Ti2PtAl3 intermetallic (Imma, #74) by r2SCAN-L => density of states within about 0.4 eV of the Fermi energy 0.622 states/eV per atom
Pb2SeTe (Pmn2_1, #31), (100) slab, 9.1 Å film by TM (remark: doubtful: it includes the strain energy of another functional's geometry) => specific surface energy 0.35 J m-2
francium lithium tungsten oxide (FrLiWO4) (I-4, #82), neutral missing tungsten atom, 28-atom cell by PBEsol+SOC => maximum absolute m_orb over all atomic sites 0.002 μ_B
Ag3Te (P63/mmc), (11-20) surface, 9.2 Å film by r2SCAN+SOC => vacuum work function 4.68 eV
Ta2NbCr5N4 (P4mm), neutral N vacancy (next to 1 Cr, 4 Nb and 1 Ta), 48-atom cell by PBEsol (remark: doubtful) => density of states within about 0.4 eV of the Fermi energy 0.454 states/eV per atom, spin polarisation in the vicinity of the Fermi level 10.39 %, net spin magnetisation per cell 7.64 μ_B, largest on-site spin moment 2.022 μ_B
Pt2Pd2Ni5 intermetallic (C2/m, #12), (100) slab, 5.2 Å film by MACE-MPA-0 (machine-learned potential) => specific surface energy 1.90 J m-2
Ag3SbS2Se2 (C2, #5), tellurium on the sulfur site, 1 in 8 by MS-PBEl (remark: doubtful: it includes the strain energy of another functional's geometry) => energy of substitution 0.12 eV
hafnium silicide (Hf5Si3) (P-31m, #162) by HSE06 => density of states within about 0.4 eV of the Fermi energy 0.354 states/eV per atom